First-principles data

Compound, Symmetry, Theory, r²SCAN energy gap without spin-orbit interaction [eV]
Ba2YF7, Pnma, r²SCAN, 6.99
gallium selenide (GaSe₂), P1, r²SCAN, 1.44